DFT results

ClLiO2 [P4_2/ncm, tetragonal], atomically thin sheet, 2-layer; MVS; hole mass (harmonic mean over directions) 3.171 m_e
ScRhNi4 [F-43m], neutral Rh vacancy, 24-atom cell; r2SCAN; mean outward shift of the defect site's first shell of neighbours 0.027 Å; largest shift of a host atom 0.065 Å